Computed values

1. an O vacancy near the interface of nitrided SiO2 on the polar faces of 4H-SiC, 3.9 Å into the amorphous SiO2 from interface 1, the Si face, (0001), of 4H-SiC against nitrided SiO2, at a site bonded to 2 Si: HSE (remark: one site in one model; this method missed its lab check) isotropic Si-29 hyperfine coupling constant of the atom with the largest spin density, charge state +1 -1190.7 MHz
2. interstitial H atom in the vicinity of the a-Hf₀.₅Zr₀.₅O₂/a-SiO₂ interface, z = 1.3 Å into a-SiO₂ (z = 0 at interface 1), nearest bonded atoms 1 O at q = +1 and 1 Si at q = -1: HSE (remark: one site in one model; the H stays a proton, with its electrons on the stack's own atoms; this method missed its lab check) isotropic Si-29 hyperfine coupling constant of the atom with the largest spin density, charge state 0 -1079.1 MHz
3. H_i near the pseudomorphic Si₀.₇₅Ge₀.₂₅/Si(001) interface, 8.3 Å into the Si₀.₇₅Ge₀.₂₅ from interface 1, 2 Si neighbours at charge +1, 1 Si at charge -1: HSE (remark: one site in one model; this method missed its lab check) isotropic Si-29 hyperfine coupling constant of the atom with the largest spin density, charge state 0 -108.7 MHz
4. hydrogen interstitial (H_i) in the vicinity of the interface between HfO₂/SiO₂ and Si₀.₇₅Ge₀.₂₅(001) coherently strained to silicon, depth 0.5 Å in Si₀.₇₅Ge₀.₂₅ from interface 4 between its lower (001) face and SiO₂, coordinated by 1 Si at q = +1, by 1 Si at q = -1: HSE (remark: one site in one model; this method missed its lab check) isotropic Si-29 hyperfine coupling constant of the atom with the largest spin density, charge state 0 -149.3 MHz
5. a Si dangling bond (backed by three Si) near the interface of Al-doped HfO2/SiO2 on Si(001), 0.7 Å into the Si from interface 1, the upper (001) face of Si against SiO2: HSE (remark: one site in one model; this method missed its lab check) isotropic Si-29 hyperfine coupling constant of the atom with the largest spin density, charge state 0 -271.8 MHz
6. missing O atom near the interface of a SiO₂ film on Si(001), Si side of interface 2, 0.2 Å in, site bound to 2 Si: HSE (remark: one site in one model; this method missed its lab check) isotropic Si-29 hyperfine coupling constant of the atom with the largest spin density, charge state +1 -383.3 MHz
7. interstitial hydrogen near the interface between Si₃N₄ and Si(001), Δz = 0.3 Å into Si from interface 2, 1 N bonded in the +1 state, 1 Si in the -1 state: HSE (remark: one site in one model; the H stays a proton, with its electrons on the stack's own atoms; this method missed its lab check) isotropic Si-29 hyperfine coupling constant of the atom with the largest spin density, charge state 0 -335.8 MHz